Computed values

α-cristobalite SiO2(101) with 4.9 single silanols per nm², etch step (*O)3Si(OH) + HF(g) + HF(g) → (*O)3SiF + HF(g) + H2O(g) (HF replacing OH, with a second HF as the proton's relay), 1.63 nm² cell
functional: ωB97M-V//r2SCAN+rVV10 with a CCSD(T) cluster correction
remark: not checked against measurements
co-adsorption energy of both molecules before reaction (negative if bound): -0.96 eV
reaction energy (from the separated reactants to the separated products): -0.33 eV
reaction energy (from the separated reactants to the adsorbed products, before desorption): -1.53 eV
desorption energy of both gaseous products: 1.20 eV

H-terminated Si(110) (one H per surface Si atom), etch step (*Si)(*SiH)2SiF + HF(g) + NH3(g) → (*Si)(*SiH)SiF2 + *SiH2 + NH3(g) (HF breaking the Si-Si chain bond, with NH3 as the proton's relay), 1.25 nm² surface cell
functional: RPBE//r2SCAN+rVV10
remark: not checked against measurements
co-adsorption energy of both molecules before reaction (negative if bound): -0.52 eV
reaction energy (from the separated reactants to the separated products): 0.26 eV
reaction energy (from the separated reactants to the adsorbed products, before desorption): 0.39 eV
desorption energy of the gaseous product: -0.14 eV